We ran PET-OMat-S (machine-learned potential) on ZrNb2 (space group Fd-3m, No. 227) and found that its formation enthalpy is 0.04 eV atom⁻¹.